Computed values

formula; symmetry; method; result
BiInO3; R3c; r2SCAN; "nearest-neighbour In–O distance 2.12 Å; nearest-neighbour Bi–O distance 2.26 Å"
monoclinic PtYSr2O6; No. 14; r2SCAN; "nearest-neighbour Pt–O distance 1.98 Å; nearest-neighbour Y–O distance 2.20 Å; nearest-neighbour Sr–O distance 2.55 Å"
Cd2B2O5; P-1; r2SCAN; "nearest-neighbour B–O distance 1.35 Å; nearest-neighbour Cd–O distance 2.20 Å"
Ir3Cu; R-3m; r2SCAN; "nearest-neighbour Ir–Cu distance 2.63 Å; shortest Ir–Ir distance 2.70 Å"
cubic RhNaRb2F6; No. 225; r2SCAN; "nearest-neighbour Rh–F distance 1.99 Å; nearest-neighbour Na–F distance 2.25 Å; nearest-neighbour Rb–F distance 3.00 Å"
RhAs; Pnma; r2SCAN; nearest-neighbour Rh–As distance 2.42 Å
monoclinic Ba3P14; No. 14; r2SCAN; "shortest P–P distance 2.15 Å; nearest-neighbour Ba–P distance 3.29 Å"
tetragonal MnGe2O6; No. 136; r2SCAN+U; "nearest-neighbour Ge–O distance 1.87 Å; nearest-neighbour Mn–O distance 1.89 Å"
β-lithium metatitanate; -; r2SCAN; "nearest-neighbour Ti–O distance 1.95 Å; nearest-neighbour Li–O distance 2.03 Å"
monoclinic VCsP2S7; No. 5; r2SCAN; "nearest-neighbour P–S distance 2.01 Å; nearest-neighbour V–S distance 2.42 Å; nearest-neighbour Cs–S distance 3.62 Å"
hexagonal Al2AuAgO4; No. 187; r2SCAN; "nearest-neighbour Al–O distance 1.92 Å; nearest-neighbour Ag–O distance 2.11 Å; nearest-neighbour Au–O distance 2.12 Å"
rhombohedral TiAg6F12; No. 148; r2SCAN; "nearest-neighbour Ti–F distance 1.88 Å; nearest-neighbour Ag–F distance 2.18 Å"